Within HSEsol, dizinc titanate (space group R-3) is found to have a net magnetization of 0.00 μB per atom.
Zn2Al4Cr3Te12 (space group C2/m) (share: 10) was studied in HSE06 with 10% exact exchange, where its HSE06 gap at a Fock exchange fraction of 10% equals 0.00 eV.
Within DFT (PBEsol), IrHfSc2 (space group Cmcm) (compare: mixture) is found to have a V_0 (PBEsol) of 20.19 Å³ per atom and an E_form at the PBEsol level of -0.510 eV/atom.
Within G₀W₀@r²SCAN, before the exciton, aluminium antimonate (space group I4_1md) is found to have a calculated E_g (G0W0, no excitonic correction) of 4.35 eV.
The (010) surface of InGaF4 (space group Pnma) was studied in DFT (r2SCAN) (remark: may be polar), where its surface energy equals 0.93 J/m².
Within DFT (r2SCAN), LaNi4Ir (space group Cmmm) is found to have a K_0 of 160 GPa.
ZrIn7Lu27N35 (space group R3) (temperature: 1600) was studied in PET-MAD, by classical dynamics, where its mean CLTE, 300 K to 1600 K (MD, universal potential) equals 10.5 ppm/K.
Rb5AuPu6Cl36 (space group R3) was studied in r²SCAN+U (remark: the magnetic order is undecided), where its net magnetization equals 0.00 μB per atom.
Within DFT (r2SCAN), PbZrRu2 (space group Fm-3m) is found to have an enthalpy of formation of -0.34 eV/atom.
Ag_i in CdHg8PbTl2Rb4S16 (space group F222) was studied in r²SCAN+rVV10, where its interstitial silver binding energy equals -0.23 eV and its ΔV_rel(Ag_i) equals 22.7 Å³.
Within r²SCAN+D4, antimony arsenide (space group R3m) is found to have a K_0 of 43 GPa.
Within DFT (r2SCAN), Si31C33 (space group P-43m) is found to have a G of 206 GPa and a Young's modulus E of 475 GPa.
Within DFT (r2SCAN), CaCu3Pt3O8 (space group R3) is found to have a ρ of 9.07 g cm⁻³, an energy above the convex hull of competing phases of 72 meV atom⁻¹, a cohesive energy of 4.56 eV/atom and a N(E_F) of 0.31 per eV per atom.
Within r²SCAN+rVV10, AuCs2 (space group R3m) is found to have an enthalpy of formation of -0.14 eV/atom.
Within r²SCAN, Reuss's bound at 300 K, Ca2Hf7O16 (space group R-3) is found to have a B_R (300 K, r2SCAN) of 188.2 GPa.
AgAlS2 (space group Pmc21) was studied in r²SCAN+rVV10, where its net magnetization equals 0.00 μB per atom.